Computed values

2H-MoS₂ (P6₃/mmc), Ru at the Mo position (Ru_Mo); HSE06 (remark: a lower state may be missing); lowest stable charge -1 e
4H-SiC (P6₃mc), Re at the Si position (Re_Si), 2b site, CN = 4 (C), d_avg = 1.89 Å; HSE06; lowest stable charge -1 e
2H-WSe2 (P63/mmc), Ir on W's site; DD-RSH-CAM (remark: a charge may not be stable; a further charge may be stable); lowest stable charge -1 e
ZnTe (F-43m), Hf on Zn's site; r2SCAN+rVV10 with HSE06 band edges (remark: a charge may not be stable); lowest stable charge -2 e